Crystal, Case, Functional, Remark, min E_seg vs. interstitial solute in bulk Mo (E_seg < 0: segregation favored) [eV]
C at the Σ13 symmetric tilt grain boundary of bcc Mo with boundary plane (510) and tilt axis [001], 0.76 nm² per solute atom, PBEsol, the same calculation in r2SCAN missed its lab check, -2.66